ScGaAl2O6 (C2/c), at 300 K / r2SCAN meta-GGA / frequency at which the normalised accumulated lattice thermal conductivity reaches 50% 84 1/cm / frequency at which the normalised accumulated lattice thermal conductivity reaches 90% 251 1/cm
Al4CdAs4S (R3m), holes in the valence band / HSE06 + SOC / max. power factor/τ (Seebeck magnitude ≥ 100 μV/K, T = 300 K) 2.5 ×10¹⁰ W/(m K² s) / max. power factor/τ (Seebeck magnitude ≥ 100 μV/K, T = 600 K) 12 ×10¹⁰ W/(m K² s)
barium superoxide (C2/c) / r2SCAN meta-GGA / volume 14 Å³ per atom
cesium silver indium chloride double perovskite, conduction electrons / r²SCAN + SOC / thermopower at 900 K for a doping level of 1e+18 cm⁻³ -482 μV K⁻¹ / thermopower at 900 K for a doping level of 1e+19 cm⁻³ -287 μV K⁻¹ / thermopower at 900 K for a doping level of 1e+20 cm⁻³ -117 μV K⁻¹
sulvanite-type copper vanadium telluride, at 600 K / r²SCAN+rVV10 / cubic anharmonicity of the forces at classical thermal amplitudes as a percentage of the harmonic term 28 / four-phonon share of heat-carrying phonon scattering in per cent 20 / wave-like tunneling share of κL in percent 2
Sr2MnB2O6 (C2/m), at 600 K / r²SCAN+U / wavenumber below which modes carry 50% of the heat in a polycrystal with 100 nm grains 76 1/cm / wavenumber below which modes carry 90% of the heat in a polycrystal with 100 nm grains 299 1/cm
MgInAlF6 (P312), electrons / r²SCAN + SOC / thermopower at 900 K for a doping level of 1e+18 cm⁻³ -729 μV K⁻¹ / thermopower at 900 K for a doping level of 1e+19 cm⁻³ -531 μV K⁻¹ / thermopower at 900 K for a doping level of 1e+20 cm⁻³ -334 μV K⁻¹ / thermopower at 900 K for a doping level of 1e+21 cm⁻³ -150 μV K⁻¹
magnesium orthosilicate (I-42d) / r2SCAN meta-GGA / highest polar longitudinal optical phonon frequency 1025 1/cm